{"formula": "one Re atom on free-standing monolayer h-BN with a six-atom hole (one ring) whose 6 rim atoms each carry one H", "xc": "r²SCAN+rVV10", "remark": "not checked against measurements; the path didn't fully converge; a trap on the path costs more to leave", "barrier to pass through the sheet from where it lands [eV]": 0.24}
{"formula": "single Ir atom on freestanding pristine monolayer GaS", "xc": "RPBE on r²SCAN+rVV10 geometries", "remark": "not checked against measurements; a trap on the path costs more to leave", "barrier to pass through the sheet from where it lands [eV]": 0.56}
{"formula": "Cu/1H-MoSe2 free-standing monolayer with one Se2 double vacancy, both Se atoms of a column removed (one Cu atom)", "xc": "r²SCAN+rVV10", "remark": "not checked against measurements", "barrier to pass through the sheet from where it lands [eV]": 2.00}
{"formula": "single Ga atom on freestanding graphene with a H-terminated four-atom hole (one C and its three neighbours), one H on each of 6 rim atoms", "xc": "HSE06+rVV10 on r²SCAN+rVV10 geometries", "remark": "not checked against measurements", "barrier to pass through the sheet from where it lands [eV]": 1.65}
{"formula": "one Pb atom on free-standing pristine hexagonal bilayer SiO2", "xc": "rev-vdW-DF2 on r²SCAN+rVV10 geometries", "remark": "not checked against measurements", "barrier to pass through the sheet from where it lands [eV]": 1.97}
{"formula": "Ti adatom on a free-standing 1H-TaS2 monolayer containing a single top-layer S vacancy", "xc": "rev-vdW-DF2", "remark": "not checked against measurements", "barrier to pass through the sheet from where it lands (from above) [eV]": 2.39, "barrier to pass through the sheet from where it lands (from below) [eV]": 2.39}
{"formula": "lone hafnium adatom on suspended monolayer 1H-MoS2 with a molybdenum monovacancy", "xc": "r²SCAN+rVV10", "remark": "not checked against measurements; the atom falls into the opening, which then holds it; leaving the opening costs more", "barrier to pass through the sheet from where it lands [eV]": 0.00}
{"formula": "single Ag adatom on free-standing monolayer h-BN with one B monovacancy under 4% biaxial tensile strain", "xc": "r²SCAN+rVV10", "remark": "not checked against measurements; leaving the opening costs more", "barrier to pass through the sheet from where it lands [eV]": 1.20}
{"formula": "Ca adatom on substrate-free graphene with a V_2 (divacancy) defect", "xc": "r²SCAN+rVV10", "remark": "not checked against measurements", "barrier to pass through the sheet from where it lands [eV]": 3.12}
{"formula": "isolated Mn atom on a suspended pristine 1H-MoSe2 monolayer", "xc": "RPBE on r²SCAN+rVV10 geometries", "remark": "not checked against measurements; assumes that the spin changes freely", "barrier to pass through the sheet from where it lands [eV]": 0.50}
{"formula": "K adatom on a free-standing 1H-MoTe2 monolayer containing a single top-layer Te vacancy", "xc": "r²SCAN+rVV10", "remark": "not checked against measurements", "barrier to pass through the sheet from where it lands (from above) [eV]": 5.58, "barrier to pass through the sheet from where it lands (from below) [eV]": 5.01}
{"formula": "Pt/1H-WSe2 free-standing monolayer with one Se2 double vacancy, both Se atoms of a column removed (one Pt atom)", "xc": "r²SCAN+rVV10", "remark": "not checked against measurements; the saddle is unconfirmed; assumes that the spin changes freely; leaving the opening costs more", "barrier to pass through the sheet from where it lands [eV]": 1.97}
{"formula": "Hf/InSe monolayer with one upper-face Se monovacancy (one Hf atom, no substrate)", "xc": "rev-vdW-DF2 on r²SCAN+rVV10 geometries", "remark": "not checked against measurements; may not be converged; the atom pulls one of the sheet's from its place; a trap on the path costs more to leave; the highest hop lies on one face, not in the crossing", "barrier to pass through the sheet from where it lands (from above) [eV]": 0.29, "barrier to pass through the sheet from where it lands (from below) [eV]": 0.89}
{"formula": "lone Hf atom on free-standing graphene with a 4-vacancy cluster comprising one C site and its three adjacent sites", "xc": "rev-vdW-DF2 on r²SCAN+rVV10 geometries", "remark": "not checked against measurements; leaving the opening costs more", "barrier to pass through the sheet from where it lands [eV]": 0.18}
{"formula": "one strontium atom on a suspended hexagonal BN single layer with a four-atom nanopore centred on a missing B site, its three neighbours also missing", "xc": "rev-vdW-DF2 on r²SCAN+rVV10 geometries", "remark": "not checked against measurements", "barrier to pass through the sheet from where it lands [eV]": 1.55}
{"formula": "K single atom on a free-standing 1H-MoSe2 monolayer with a single O-for-Se substitution in the top Se layer", "xc": "RPBE on r²SCAN+rVV10 geometries", "remark": "not checked against measurements", "barrier to pass through the sheet from where it lands (from above) [eV]": 7.78, "barrier to pass through the sheet from where it lands (from below) [eV]": 7.31}
{"formula": "one Nb adatom on free-standing graphene with a V2(H)4 divacancy, i.e. one H bonded to each of the 4 rim atoms", "xc": "rev-vdW-DF2 on r²SCAN+rVV10 geometries", "remark": "not checked against measurements; a trap on the path costs more to leave; leaving the opening costs more", "barrier to pass through the sheet from where it lands [eV]": 0.98}
{"formula": "one Al atom on free-standing monolayer h-BN with a six-atom hole (one ring) whose 6 rim atoms each carry one H", "xc": "RPBE on r²SCAN+rVV10 geometries", "remark": "not checked against measurements", "barrier to pass through the sheet from where it lands [eV]": 0.91}
{"formula": "one Ti atom on free-standing monolayer h-BN with a four-atom hole (one N and its three neighbours) whose 6 rim atoms are replaced by O", "xc": "HSE06+rVV10 on r²SCAN+rVV10 geometries", "remark": "not checked against measurements", "barrier to pass through the sheet from where it lands [eV]": 0.02}
{"formula": "single Ag adatom on suspended graphene with one C vacancy, biaxially stretched by 4%", "xc": "rev-vdW-DF2 on r²SCAN+rVV10 geometries", "remark": "not checked against measurements; leaving the opening costs more", "barrier to pass through the sheet from where it lands [eV]": 1.63}
{"formula": "single Au adatom on free-standing monolayer h-BN with one B monovacancy under 6% biaxial tensile strain", "xc": "r²SCAN+rVV10", "remark": "not checked against measurements; assumes that the spin changes freely; leaving the opening costs more", "barrier to pass through the sheet from where it lands [eV]": 0.43}
{"formula": "single Zn atom on freestanding pristine monolayer GaS", "xc": "HSE06+rVV10 on r²SCAN+rVV10 geometries", "remark": "not checked against measurements", "barrier to pass through the sheet from where it lands [eV]": 1.93}
{"formula": "single W atom on freestanding pristine monolayer InSe", "xc": "HSE06+rVV10 on r²SCAN+rVV10 geometries", "remark": "not checked against measurements; a trap on the path costs more to leave", "barrier to pass through the sheet from where it lands [eV]": 0.11}
{"formula": "one tungsten atom on an unsupported 1T-phase TiS2 monolayer with one sulfur vacancy on the upper side", "xc": "RPBE on r²SCAN+rVV10 geometries", "remark": "not checked against measurements; a lower path may be missing; a trap on the path costs more to leave; from below, a trap on the path costs more to leave; the highest hop lies on one face, not in the crossing", "barrier to pass through the sheet from where it lands (from above) [eV]": 0.98, "barrier to pass through the sheet from where it lands (from below) [eV]": 1.32}